1. Ge1 Pb7 (P-43m): PET-OMAD-S (machine-learned potential) (remark: without LO-TO splitting) ω<sub>max</sub>(Γ) 158 1/cm
2. Se3 Sn2 Te1, sheet: DFT-LDA (remark: doubtful) WF 5.43 eV
3. Bi1 Ni2 Sn1 (P-6m2), at 4 GPa: GGA-PBEsol density of states within about 0.4 eV of the Fermi energy 0.523 states/eV per atom
4. ScGaZnO4 (R3m): GGA-PBE V/N 11.7 A^3/atom
5. HfZrTi2O8 (Pmm2), at 5 GPa: MACE-MPA-0+D3(BJ) (machine-learned potential) V/N 10.3 A^3/atom
6. Co3 Ni4 Si4 (P3m1), on the lattice of Co3Ni4Ge4: DFT-LDA calculated energy gap 0.00 eV
7. Mg2 S1 Se1 (P-4m2), +1% biaxial strain in the (001) plane: GGA-PBE V/N 25.7 A^3/atom
8. Ag3 In2 Sn2 (C2/m), +0.75% shear strain between [100] and [010]: PBE+SOC density of states within about 0.2 eV of the Fermi energy 0.339 states/eV per atom, E<sub>strained</sub> − E<sub>unstrained</sub> 0.010 meV per atom, τ<sub>shear</sub> 0.041 GPa
9. As6 Ge5 Mn3 (I-4): GGA-PBE unit-cell edge length a 10.54 angstrom, lattice parameter c 10.39 angstrom
10. Cl8 Pd1 Pt1 (Imm2): PW91 (remark: doubtful: it includes the strain energy of another functional's geometry) E<sub>form</sub> -0.33 eV atom⁻¹
11. rock-salt PbSe: mBJ calculated minimum vertical band gap 1.011 eV [lab value: smallest direct gap 0.29 eV (rocksalt, 300 K, direct)]
12. NbS2, sheet: r²SCAN density of states within about 0.2 eV of the Fermi energy 0.607 states/eV per atom
13. Co1 Ti1 (Pm-3m): GGA-PBEsol (remark: without LO-TO splitting) ω<sub>max</sub>(Γ) 239 1/cm
14. Al1 Ga2 N3 (Cm), +1.5% uniaxial strain along [100]: GGA-PBE reciprocal of the direction-averaged inverse hole effective mass 0.524 mₑ, E<sub>strained</sub> − E<sub>unstrained</sub> 2.178 meV per atom, uniaxial stress (+ tensile, − compressive) 4.070 GPa
15. HfCoSi (F-43m): DFT-LDA magnetic moment per atom 0.13 Bohr magnetons per atom
16. Ge3 S2 Te1 (P-3m1): DFT-LDA G<sub>VRH</sub> 52.84 GPa, E<sub>VRH</sub> 126.1 GPa, elastic stiffness c11 135.3 GPa, elastic stiffness c12 29.81 GPa, elastic stiffness c13 43.80 GPa, elastic stiffness c33 111.9 GPa